{"compound": "B2NAs", "space_group": "#187", "method": "r2SCAN+rVV10", "mean electron effective mass [m_e]": 0.12}
{"compound": "PbBeS2", "space_group": "#187", "method": "vdW-DF-C09", "hole mass (harmonic mean over directions) [m_e]": 1.470}